Simulation summary

Crystal	Case	Theory	Nearest-neighbour distance from the molecule's H to surface F [Å]	net molecular charge in the adsorbed state (Bader partitioning) [e]
TiN(111) with F adsorbed at full coverage in the would-be N positions of the next layer	aniline adsorbed, slab cell with a surface area of 0.93 nm²	r²SCAN+rVV10	2.61	0.06